Calculated properties

Formula  Space group  System  Method  Remark  Isotropic part of the ²⁹Si hyperfine tensor [MHz]  Silicon-29 dipolar hyperfine coupling constant (A∥ − A$_{iso}$)/2 [MHz]
diamond cubic Si  Fd-3m  As on Si's site next to Zn on Si's site, charge +1, spin 1, about C3v symmetry, nucleus: Si with 3 Si at 2.33 to 2.35 Å and 1 Zn at 2.44 Å, 2.44 Å from the atom with the most spin, mean of 3 alike  PBEsol on HSE06 geometries  the ground state is unsure; probably depends on the cell's size; the isotropic part lacks core polarization  -19.5  -8.10
4H-silicon carbide  -  nitrogen–nitrogen defect pair (N$_\text{i}$–N$_\text{i}$), 4H polytype, charge +1, spin 1/2, about C1 symmetry, nucleus: Si with 2 N at 1.67 to 1.73 Å and 3 C at 1.79 to 2.24 Å, 1.67 Å from the atom with the most spin  HSE06  this charge is never the stable one; the isotropic part lacks core polarization  23.3  -0.95
low quartz (silica)  -  oxygen–zirconium defect pair (O$_\text{i}$–Zr$_\text{Si}$), charge +2, spin 1, about C1 symmetry, nucleus: Si with 4 O at 1.56 to 1.91 Å, 2.76 Å from the atom with the most spin  DD-PBE0 on HSE06 geometries  the isotropic part lacks core polarization  -9.04  -2.67
beta-Si3N4  P63/m  N on Si's site, charge -2, spin 1/2, about C1 symmetry, nucleus: Si with 4 N at 1.71 to 1.74 Å, 2.52 Å from the atom with the most spin  PBEsol on HSE06 geometries  the isotropic part lacks core polarization  -49.7  -3.32